{"compound": "SnZnSe2", "space_group": "Pmmn", "method": "optPBE-vdW", "reflectivity R(λ = 589 nm) [%]": 47.42, "index of refraction n for 589 nm light": 3.976, "index of refraction n for 193 nm light": 1.552, "k (193 nm)": 1.732}
{"compound": "MgZn2S3", "space_group": "I-4m2", "system": "+2.25% shear strain between [001] and [110]", "method": "MACE-MPA-0 (machine-learned potential)", "strain energy per atom [meV atom⁻¹]": 1.199, "τ_shear [GPa]": 0.805}
{"compound": "NbWTe4", "space_group": "P2/m", "method": "BEEF-vdW", "E_form [eV atom⁻¹]": -0.12}
{"compound": "Zn4Bi2IBr", "space_group": "I-4", "method": "M06-SX", "theoretical Eg [eV]": 0.86}